Calculated properties

Task: estimate the r2SCAN+rVV10 result for a freestanding (001)-oriented ZrO2 thin film 6 cation layers thick, cut from the ferroelectric orthorhombic Pca2_1 phase (1×2 slab, polar direction c, coverage of 2 OH⁻ (positive face) and 2 H⁺ (negative face) per 53 Å² cell, 1 substitutional Hf per cell on the Zr sublattice in the positive face's first cation plane) (remark: not checked against measurements; sensitive to the arrangement of H).
Answer: doping-induced change in the vacuum level difference (positive polar surface minus negative polar surface) 0.05 eV

Q: What does r2SCAN+rVV10 give for the band of the O-H stretch of OH bonded to Si (mixed with the O-H stretch of OH bonded to B and Hf; 2 modes per cell) at the reacting site after the step B-O-H* + HfCl4 → B-O-HfCl3* + HCl (earlier: BCl3 binds at O-H and loses Cl as HCl, then H2O replaces the grafted group's Cl with OH, releasing HCl (twice)) on α-cristobalite SiO2(101) with 4.9 single silanols per nm² (1.6 nm² cell) (remark: the product may have lower forms)?
A: The d_avg of the bonds involved in the stretching mode is 0.964 Å, the Cartesian force constant of the bonded pair projected onto the bond axis is 49.0 eV/Å² and the proportion of the band due to the named motion is 73 %.

Q: What does HSE give for a hafnium–oxygen divacancy (Va_Hf–Va_O) in monoclinic HfO2 in P21/c, #14 (O site surrounded by 3 Hf atoms averaging 2.08 Å away, m_tot(q = 0) = 0 μB, m_tot(q = -1) = 1 μB, q = 0 not in its ground-state configuration) (remark: one charge is never the lowest (negative U))?
A: The generalised configuration coordinate offset ΔQ between the 0 and -1 charge states is 5.70 amu^½ Å and the largest atom displacement on changing charge state, 0/-1 is 0.92 Å.

Task: estimate the HSE06 (partly with r2SCAN force constants) + T-matrix and Boltzmann transport result for a titanium interstitial defect (Ti_i) in zinc-blende GaAs in F-43m, #216 (defect charge +1, spin moment 3 μ_B, concentration 1·10²⁰ cm⁻³, RTA solution at T = 300 K, neglecting scattering by free electrons and holes) (remark: the same calculation in r2SCAN missed its lab check on dopants that give free carriers; the defect's scattering is probably a little low; leaves out scattering by the defect's spin or reorientation).
Answer: frequency up to which the spectral thermal conductivity integrates to 50% of κ_lat 1.5 THz and phonon mean free path at 50% cumulative thermal conductivity 320 nm

Task: estimate the PBEsol on HSE06 geometries result for a lanthanum substitutional on aluminum neighboring an yttrium substitutional on aluminum (La_Al–Y_Al) in corundum (Al2O3) (charge +1, spin 1/2, about C1 symmetry, nucleus: Al with 6 O at 1.84 to 1.97 Å, 1.87 Å from the atom with the most spin).
Answer: ²⁷Al nuclear quadrupole coupling constant (NQCC) 2.33 MHz and integrated spin magnetization in the atom's Voronoi volume -0.003 electrons

Q: What does rev-vdW-DF2 give for a bilayer of α-In2Se3-type Al2Se3 (fourfold side up) on α-In2Se3-type Al2Se3 (fourfold side down) in AbBcA BcAaB stacking (atomic planes listed from the bottom, A/B/C for anions and a/b/c for cations) (remark: not checked against measurements)?
A: The vacuum-aligned VBM (upper-side vacuum) is -4.863 eV and the E_CBM w.r.t. the vacuum above the top surface is -3.286 eV.

Q: What does HSE06 on r2SCAN geometries give for an O atom (bonded to 1 In, 1 Ga and 2 Zn; 2.39 Å from the defect) at interstitial H (charge +1; as a hydroxyl; nearest metals Zn at 2.5 Å, In at 2.7 Å, Zn at 2.7 Å, In at 2.8 Å and Ga at 3.1 Å) in amorphous phase of In-Ga-Zn-O with 2:3:1 cation stoichiometry (remark: such values missed their lab check; a learned potential made the glass; includes a lasting rearrangement of the glass)?
A: The ¹⁷O NMR quadrupolar coupling parameter C_Q is -3.14 MHz.

Q: What does optB88-vdW//rev-vdW-DF2 give for the splitting of surface-bound HI into hydrogen and iodine adatoms on the (111) face of rhodium already carrying 9.9 CO per square nanometer (simulation cell of 1.01 nm² in the surface plane) (remark: the same calculation in rev-vdW-DF2 missed its lab check on clean surfaces' barriers; the layer rearranges into a higher form than its reference, and a lower one may exist)?
A: The energy barrier for the surface reaction from the adsorbed initial state is 0.44 eV.